Task: estimate the r2SCAN, against HSE06's band edges result for P on S's site in Li2HgAl2S5 in C2.
Answer: defect's donor level, below the conduction-band bottom 1.96 eV, defect's acceptor level, above the valence-band top 2.01 eV, defect's deepest level, from the nearer band edge 1.51 eV, peak energy of the acceptor's emission 1.47 eV and defect's classical barrier to capture 0.98 eV

Q: What does r2SCAN, against HSE06's band edges give for a N_{O} center in ordered Mg0.8Zn0.2O in C2/m?
A: The defect's donor level, below the conduction-band bottom is 4.12 eV, the depth of N's deepest level is 2.11 eV and the defect's acceptor level, above the valence-band top is 2.11 eV.

Q: What does r2SCAN+rVV10, against HSE06's band edges give for a Sb_{Te} center in GaTeCl in Pnnm?
A: The defect's donor level, below the conduction-band bottom is 2.44 eV, the dopant acceptor level above the valence-band top is 0.99 eV and the defect's deepest level, from the nearer band edge is 0.99 eV.

Task: estimate the r2SCAN, against HSE06's band edges result for B on Si's site in orthorhombic BeSiN2 in Pna21.
Answer: defect's donor level, below the conduction-band bottom 5.33 eV, height of B's acceptor level above the valence-band top 1.17 eV and defect's deepest level, from the nearer band edge 1.17 eV

Task: estimate the r2SCAN, against HSE06's band edges result for a K_{Ba} center in Ba3H5I in Cmcm.
Answer: defect's donor level, below the conduction-band bottom 1.75 eV, defect's deepest level, from the nearer band edge 1.72 eV and dopant acceptor level above the valence-band top 1.72 eV

Task: estimate the a hydrogen-like model (on r2SCAN's band mass) result for a H_{i} center in ordered InSb0.5P0.5 in I-42d (remark: a hydrogen-like estimate).
Answer: defect's donor level, below the conduction-band bottom 0.00 eV and defect's deepest level, from the nearer band edge 0.00 eV

Task: estimate the r2SCAN+rVV10, against HSE06's band edges result for a H_{i} center in ordered In0.5Al0.5Sb in I-42d.
Answer: defect's donor level, below the conduction-band bottom 0.82 eV, defect's acceptor level, above the valence-band top 0.51 eV, defect's deepest level, from the nearer band edge 0.51 eV and formation energy of interstitial H⁺ at the valence-band top 1.40 eV

Q: What does r2SCAN, against HSE06's band edges give for B on Si's site in Be2GeSiN4 in Pc?
A: The defect's donor level, below the conduction-band bottom is 5.06 eV, the B's acceptor level above the valence-band top is 1.01 eV and the defect's deepest level, from the nearer band edge is 1.01 eV.

Task: estimate the r2SCAN+rVV10, against HSE06's band edges result for a H_{i} center in Ca3LaAs3 in R3c.
Answer: defect's donor level, below the conduction-band bottom 0.70 eV, defect's acceptor level, above the valence-band top 0.33 eV, defect's deepest level, from the nearer band edge 0.33 eV and formation energy of interstitial H⁺ at the valence-band top 0.97 eV

Q: What does r2SCAN+rVV10, against HSE06's band edges give for a H_{i} center in ScAlTe3 in Cmc21?
A: The defect's donor level, below the conduction-band bottom is 0.78 eV, the defect's acceptor level, above the valence-band top is 0.58 eV, the defect's deepest level, from the nearer band edge is 0.58 eV and the formation energy of interstitial H⁺ at the valence-band top is 0.98 eV.

Task: estimate the r2SCAN, against HSE06's band edges result for a N_{O} center in orthorhombic CaGe2O5.
Answer: defect's donor level, below the conduction-band bottom 3.45 eV, depth of N's deepest level 2.27 eV and defect's acceptor level, above the valence-band top 2.60 eV

Task: estimate the r2SCAN, against HSE06's band edges result for interstitial H in InAl2Sb3 in Cmc21.
Answer: defect's donor level, below the conduction-band bottom 0.85 eV, defect's acceptor level, above the valence-band top 0.47 eV, defect's deepest level, from the nearer band edge 0.47 eV and formation energy of interstitial H⁺ at the valence-band top 1.45 eV

Task: estimate the a hydrogen-like model (on r2SCAN's band mass) result for a Si_{Ga} center in ordered In0.5Ga0.5N in P-4m2 (remark: a hydrogen-like estimate).
Answer: defect's donor level, below the conduction-band bottom 0.01 eV and defect's deepest level, from the nearer band edge 0.01 eV

Task: estimate the r2SCAN, against HSE06's band edges result for an As_{Ga} center in CaGaSiN3 in Cc.
Answer: defect's donor level, below the conduction-band bottom 2.27 eV, defect's acceptor level, above the valence-band top 3.69 eV and defect's deepest level, from the nearer band edge 2.27 eV

Q: What does r2SCAN, against HSE06's band edges give for a H_{i} center in Li4Be3ZnSb4 in I-42m?
A: The defect's donor level, below the conduction-band bottom is 1.18 eV, the defect's acceptor level, above the valence-band top is 0.18 eV, the defect's deepest level, from the nearer band edge is 0.18 eV and the formation energy of interstitial H⁺ at the valence-band top is 1.81 eV.

Q: What does r2SCAN, against HSE06's band edges give for Be on B's site in SrB5C2N2H3 in Cm?
A: The defect's donor level, below the conduction-band bottom is 1.93 eV, the defect's acceptor level, above the valence-band top is 1.15 eV and the defect's deepest level, from the nearer band edge is 1.15 eV.

Task: estimate the r2SCAN+rVV10, against HSE06's band edges result for a H_{i} center in ordered GeTe0.5S0.5 in P21/c.
Answer: defect's donor level, below the conduction-band bottom 0.40 eV, defect's acceptor level, above the valence-band top 0.74 eV, defect's deepest level, from the nearer band edge 0.40 eV and formation energy of interstitial H⁺ at the valence-band top 0.78 eV

Task: estimate the r2SCAN, against HSE06's band edges result for Al on Si's site in Ba3In8Al6Si6O35F2 in C2.
Answer: defect's donor level, below the conduction-band bottom 3.31 eV, defect's acceptor level, above the valence-band top 0.88 eV and defect's deepest level, from the nearer band edge 0.88 eV

Task: estimate the r2SCAN, against HSE06's band edges result for a Cu_{i} center in CaY2O4 in Fd-3m.
Answer: defect's donor level, below the conduction-band bottom 1.05 eV, defect's deepest level, from the nearer band edge 1.77 eV and defect's acceptor level, above the valence-band top 5.27 eV

Q: What does r2SCAN+rVV10, against HSE06's band edges give for a H_{i} center in HgCdZn2Te4 in I-4?
A: The defect's donor level, below the conduction-band bottom is 0.39 eV, the defect's acceptor level, above the valence-band top is 1.03 eV, the defect's deepest level, from the nearer band edge is 0.39 eV and the formation energy of interstitial H⁺ at the valence-band top is 1.06 eV.

Q: What does r2SCAN, against HSE06's band edges give for a F_{O} center in Al2Si2O7 in C2/c?
A: The defect's donor level, below the conduction-band bottom is 1.90 eV, the defect's acceptor level, above the valence-band top is 5.28 eV and the depth of F's deepest level is 1.90 eV.

Q: What does r2SCAN+rVV10, against HSE06's band edges give for Be on Al's site in TlAlS2 in C2/c?
A: The defect's donor level, below the conduction-band bottom is 2.11 eV, the dopant acceptor level above the valence-band top is 0.42 eV and the defect's deepest level, from the nearer band edge is 0.42 eV.

Q: What does r2SCAN+rVV10, against HSE06's band edges give for a H_{i} center in HgSi2O4 in R-3m (remark: relaxed again to a c axis 24% shorter than its try's)?
A: The defect's donor level, below the conduction-band bottom is 1.37 eV, the defect's acceptor level, above the valence-band top is 0.23 eV, the defect's deepest level, from the nearer band edge is 0.23 eV and the formation energy of interstitial H⁺ at the valence-band top is 1.87 eV.

Task: estimate the r2SCAN, against HSE06's band edges result for a H_{i} center in Ag2BeSiTe4 in I-4.
Answer: defect's donor level, below the conduction-band bottom 1.05 eV, defect's acceptor level, above the valence-band top 0.64 eV, defect's deepest level, from the nearer band edge 0.64 eV and formation energy of interstitial H⁺ at the valence-band top 1.19 eV